Simulation summary

zinc-blende ZnSe (F-43m), Co on Zn's site / r2SCAN with HSE06 band edges (remark: such peaks were too low in GaN; this method missed its lab check on levels) / emission maximum assuming radiative hole capture by a center of charge -1: 2.01 eV
F-43m SiGe containing 8.7×10²⁰ cm⁻³ of Bi_Si defects (3.7% of Si sites), ordered alloy, periodic array of neutral dopants, at the undoped r2SCAN lattice, no spin-orbit coupling / LAK on r2SCAN geometries (remark: not checked against measurements) / EF − EC (undoped host with the same number of electrons in jellium): 0.252 eV
zinc blende ZnO with Na on 16.7% of the cation sites and Al on 16.7% of the cation sites, stress-free, one quasi-random Zn32Na8Al8O48 cell / r2SCAN+rVV10 (remark: not checked against measurements) / total energy relative to the wurtzite structure: 2.6 meV per formula unit
gas-phase dissociative ionization e⁻ + NsBu2 → CH3CH2CHNCH(CH3)CH2CH3⁺ + CH3 + 2 e⁻, parent molecule: di-sec-butylaminyl radical / B2GP-PLYP-D3(BJ)//ωB97X-D3(BJ) (remark: not checked against measurements) / thermochemical reaction threshold ΔE(0 K): 9.07 eV
gold (No. 225), freestanding 3.1-nm-thick (111)-oriented thin film, 13 atomic layers, 300 K, current along [1-21] / PBEsol + non-self-consistent spin-orbit coupling on rescaled r2SCAN geometries (remark: not checked against measurements) / width-normalized ballistic conductance at ΔEF = -0.2 eV: 32.6 G₀/nm / width-normalized ballistic conductance at ΔEF = -0.1 eV: 33.4 G₀/nm / width-normalized ballistic conductance at ΔEF = +0.1 eV: 33.9 G₀/nm / width-normalized ballistic conductance at ΔEF = +0.2 eV: 34.1 G₀/nm
Ga-Zn-O in the amorphous phase (Ga:Zn at. ratio 5:1), Ga atom (bonded to 4 O; 3.27 Å from the defect) at an O vacancy holding two H (charge +2; as one H on metal and a hydroxyl; the missing O was bonded to 2 Ga and 2 Zn; nearest metals Ga at 1.8 Å, Zn at 2.2 Å, Ga at 2.3 Å, Zn at 2.5 Å and Ga at 3.2 Å) / HSE06 on r2SCAN geometries (remark: such values missed their lab check; a learned potential made the glass) / ⁷¹Ga quadrupolar coupling constant C_Q: 15.6 MHz
NH3 adsorbate on a clean amorphous HfO2 substrate, coverage 0.84 per nm², intact / r2SCAN+rVV10 (remark: one small patch, and a learned potential made the glass) / deformation energy of the substrate: 0.28 eV / ΔE_def of the adsorbate: 0.01 eV / interaction energy (E_int) of the distorted fragments, adsorbate and surface: -2.16 eV / change in nonlocal dispersion energy on adsorption: -0.16 eV / change in zero-point vibrational energy on adsorption: 0.13 eV / top harmonic vibrational wavenumber of the adsorbate: 3542 cm-1
Σ13 (111) twist grain boundary in diamond-cubic Si / PBEsol (remark: not checked against measurements; the cut leaves faces that lie above the crystal's plain ones) / work of separation: 2.66 J m⁻²
stepped (000-1) surface of 4H-SiC (bilayer step height), all other surface sites capped by H, reaction SiH2Cl2(g) → SiH2Cl* + Cl* (dissociative adsorption) at two neighbouring atoms of a step's edge (bare Si and bare Si), 2.62 nm² cell / r2SCAN+rVV10 / d(Si-Si) of the new bond, product: 2.40 Å / interatomic distance of the newly created Cl-Si bond in the reaction product: 2.11 Å
InGaZnO4 in the amorphous state, Zn atom (bonded to 4 O; 2.53 Å from the defect) at interstitial H (charge +1; as a hydroxyl; nearest metals Zn at 2.5 Å, Zn at 2.5 Å, In at 2.6 Å, Zn at 2.7 Å and Ga at 3.1 Å) / r2SCAN (remark: not checked against measurements; a learned potential made the glass; includes a lasting rearrangement of the glass; without the cell's charged background, about 0.2 eV higher per unit of positive charge; with the core hole its sign may differ) / ΔEB(Zn 1s, initial state) with respect to the pristine-film Zn average: 0.25 eV / Zn 1s binding energy shift in the initial-state approximation, relative to the same atom without the defect: -0.12 eV
clean (110) surface of tungsten, reaction HfCp(OMe)3 → C8H13HfO3* + H* (by C-H scission; HfCp(OMe)3 = (cyclopentadienyl)trimethoxohafnium) at a full inhibitor layer of acetic acid (bound by AcOH → C2H3O2* + ½ H2; 7.4 per nm²), less one molecule per cell,, 1.48 nm² cell / optB88-vdW//r2SCAN+rVV10 (remark: not checked against measurements; other bonds change too) / final-state energy with products adsorbed, relative to reactants at infinite separation: -0.39 eV
amorphous 2:1:1 indium-gallium-zinc oxide, Ga atom (bonded to 5 O at 1.91 to 2.07 Å), defect-free, quenched sample 1 / HSE06 on r2SCAN geometries (remark: such values missed their lab check; a learned potential made the glass) / ⁷¹Ga quadrupolar coupling constant C_Q: 13.9 MHz
β-Ga2O3 (C2/m), vacancy of O next to interstitial H, charge +1, at a 3-fold site of O, Cs symmetry / PBEsol at r2SCAN's lattice (remark: the H fills the vacancy) / d(H–Ga) at the defect: 1.637 Å
bare Ru(0001), reaction HfCp(NMe2)3 → C11H22HfN3* + H* (by C-H scission; HfCp(NMe2)3 = (cyclopentadienyl)tris(dimethylamido)hafnium) at a full inhibitor layer of trimethylamine (bound by NMe3 → C3H8N* + ½ H2; 3.2 per nm²), less one molecule per cell,, 1.57 nm² cell, gas at 10 Pa / transition-state theory on rev-vdW-DF2//r2SCAN+rVV10 (remark: not checked against measurements; assumes that the H is carried off; with estimated vibrations) / log10(r_net / s⁻¹) per site at 150 °C, competing reactions neglected: -1.6 / log10(r_net / s⁻¹) per site at 250 °C, competing reactions neglected: -2.6 / log10(r_net / s⁻¹) per site at 350 °C, competing reactions neglected: -3.3
B2 nickel monoaluminide (No. 221), substitutional beryllium impurity at the nickel site / RPBE (remark: not checked against measurements) / triply degenerate eigenvalue of the elastic dipole tensor (> 0 for dilatation of the crystal): -0.5 eV
third intermediate in the aqueous cleavage of the Si-O bond of SiF3-OSi(OSiH3)3 (a cluster model of SiO2) by HF with H3O⁺, 3 further explicit waters, etchant at 1 mol/L, its parts already together, associative path; at this point: adduct / B3LYP-D4/C-PCM / length of the Si–O bond to the leaving group: 1.898 Å
clean (110) surface of molybdenum, reaction Mo(PhEt)2 → C16H19Mo* + H* (by C-H scission; Mo(PhEt)2 = bis(ethylbenzene)molybdenum), 1.12 nm² cell / r2SCAN+rVV10 (remark: this method missed its lab check on barriers; a lower path may exist; a structure isn't fully relaxed; crowded by its periodic images) / ETS relative to the separated reactants: -3.53 eV
Si(001) under nitrided SiO2, Si dangling bond (backed by three Si, a centre of the Pb family) near the interface, 1.0 Å into the Si from interface 1, total charge 0, reaction: Si• + H2 → Si-H + H / LC-ωPBE + transition-state theory with a kT/h prefactor (remark: one path at one site in one model; the released atom ends up bonded, not free; the same calculation in HSE06 missed its lab check) / log10(kf/s⁻¹) with zero-point energy correction at 125 °C: 7.7 / log10(kf/s⁻¹) with zero-point energy correction at 400 °C: 10.0 / log10 of the ZPE-corrected reverse rate constant in s⁻¹ at 125 °C: 8.9 / log10 of the ZPE-corrected reverse rate constant in s⁻¹ at 400 °C: 10.8
5-layer WSe2 slab with the stacking sequence AbA-CaC-AcA-CbC-BcB, sites lettered from the bottom, anions in capitals / r2SCAN+rVV10 (remark: not checked against measurements) / mean on-site electrostatic potential of layer 5 with respect to that of layer 4 (layers labeled from the bottom): -7.9 mV / areal density of electrons transferred upward from layer 4 to layer 5: 0.08 ×10¹² cm⁻²
breakup of surface-bound Al(CH3CH(CH2)CH3)Cl into AlCl and CH3CH(CH2)CH3 adsorbates on aluminum-terminated gamma-TiAl(110) / rev-vdW-DF2 (remark: this method puts whole depositions too far uphill) / ΔE of reaction with adsorbates at infinite separation: 0.39 eV
hydrogenated amorphous carbon with 36 atomic percent hydrogen (simulated as C96H54), one N2 molecule, at one cell's bottleneck, in a ring of 17 C atoms, centred 1.58 Å from the nearest atom of the undisturbed glass, closest contact N to H 2.01 Å / PBE0-D3(BJ) on r2SCAN+rVV10 geometries (remark: not checked against measurements; the glass is a bond-switching model; for the intact gas, which may also react with the glass) / activation energy of permeability (peak of the lowest-barrier path across the glass, gas-phase reference): 2.02 eV / migration barrier from the lowest-energy site to the highest saddle point on the most favorable path through the glass: 2.08 eV
aqueous oxidation of the Si-H bond of SiH(SiH3)2-H (a cluster model of silicon) by H2O2 with HCl, 3 further explicit waters, etchant at 1 mol/L, its parts already together, one-step oxidation / r2SCAN-D4/SMD//B3LYP-D4 (remark: this method missed its lab check) / Gibbs free energy barrier at 25 °C (largest rise from the reactants or any preceding minimum): 86.3 kJ/mol / log₁₀(k_TST/s⁻¹) per bond (25 °C, [preassociated etchant] = 1 M): -2.3
gaseous InFCl2, name: dichlorofluoroindium / ωB97X-D3(BJ) / zero-point vibrational energy: 0.109 eV
HCl adsorbed on Ir(111) / r2SCAN+rVV10//rev-vdW-DF2 (remark: the same calculation in rev-vdW-DF2 missed its lab check) / ΔE_ads (negative for stable adsorption): -0.39 eV